{"formula": "Al₂ZrO₅", "sg": "Cmcm", "xc": "PBEsol", "effective mass of electrons [m_e]": 1.46}
{"formula": "PbZnTe₂", "sg": "P3m1", "case": "2D slab, number of layers: 2", "xc": "HISS+SOC", "effective mass of electrons [m_e]": 0.13}
{"formula": "SrCaZn2Cl8", "sg": "I-4", "xc": "PBEsol", "effective mass of electrons [m_e]": 0.40}
{"formula": "Mg₂ZrO₄", "sg": "C2/m", "xc": "optB86b-vdW", "effective mass of electrons [m_e]": 0.77}
{"formula": "Mg₂CdHgSe₄", "sg": "Cm", "xc": "PBEsol", "effective mass of electrons [m_e]": 0.11}
{"formula": "As₂SSe₂", "sg": "R3̄m", "xc": "rev-vdW-DF2", "effective mass of electrons [m_e]": 0.11}
{"formula": "IrI₃", "sg": "C2/m", "xc": "r2SCAN+rVV10", "remark": "doubtful", "effective mass of electrons [m_e]": 1.32}
{"formula": "Sr₃CoC₃P₃", "sg": "P6₃/m", "xc": "r2SCAN+rVV10", "effective mass of electrons [m_e]": 0.57}
{"formula": "CsSrSb", "sg": "P4/nmm", "xc": "r²SCAN", "effective mass of electrons [m_e]": 0.25}
{"formula": "HfZrMo4O16", "sg": "C2", "xc": "r²SCAN", "effective mass of electrons [m_e]": 1.63}
{"formula": "Sr₆TiO₈", "sg": "Fm3̄m", "xc": "r²SCAN", "remark": "doubtful: two programs disagree under PBEsol", "effective mass of electrons [m_e]": 0.59}
{"formula": "Bi₂O₂BrI", "sg": "P4mm", "xc": "r²SCAN", "effective mass of electrons [m_e]": 0.36}